{"compound": "CeCu₂SiGe", "space_group": "I4mm", "method": "DFT-PBE", "calculated band gap [eV]": 0.00}
{"compound": "Pd₄Te₃S₅", "space_group": "R3", "method": "DFT-r2SCAN", "remark": "doubtful: it includes the strain energy of another functional's geometry", "energy of mixing from PdTe2 and PdS2 in the Pa-3 structure [meV/atom]": 32.19}
{"compound": "Hf₂NbTi₃C₆", "space_group": "C2/m", "system": "neutral vacancy on the titanium sublattice (site 2 of 2), 24-atom cell", "method": "DFT-PBE", "mean outward shift of the defect site's first shell of neighbours [Å]": 0.055, "largest shift of a host atom [Å]": 0.067}
{"compound": "Sn₃SiO₈", "space_group": "Cmmm", "system": "neutral native oxygen interstitial, 24-atom cell, from the pure elements", "method": "DFT (LDA)", "remark": "doubtful: it includes the strain energy of another functional's geometry", "defect formation energy [eV]": 1.50}